Computed values

Calculations on the formation of HN(CH3)2* and Al* from Al(N(CH3)2)* and H* on the Al/Ru-terminated (110) surface of RuAl with RPBE//rev-vdW-DF2 (remark: the saddle is only one stage's, and another may be higher; DFT didn't follow the whole path) yield an activation barrier from the separately adsorbed reactants of 1.62 eV.
With optB88-vdW//rev-vdW-DF2, we obtain for the reaction Ru(acac)2(CO)2* + O* → Ru(CH3C(O)CHC(CH2)O)(acac)(CO)2* + OH* on Ru(10-11) (acac: acetylacetonate) (remark: the same calculation in rev-vdW-DF2 missed its lab check) an activation barrier from the separately adsorbed reactants of 1.12 eV.
With rev-vdW-DF2, we obtain for the reaction Ni(dmap)* + H* → Ni* + Hdmap* on Ni/Si-terminated NiSi(010) (axes b < a < c) (Hdmap: 1-dimethylamino-2-propanol, dmap: 1-dimethylamino-2-propoxide) (remark: this method missed its lab check; only an estimate, as no saddle converged) an activation barrier from the separately adsorbed reactants of 1.77 eV.
With r2SCAN+rVV10//rev-vdW-DF2, we obtain for the reaction CH2C* + O* → CHC* + OH* on Ir(100) (remark: the same calculation in rev-vdW-DF2 missed its lab check; a stray imaginary mode, so a lower structure may lie near) an activation barrier from the separately adsorbed reactants of 1.02 eV.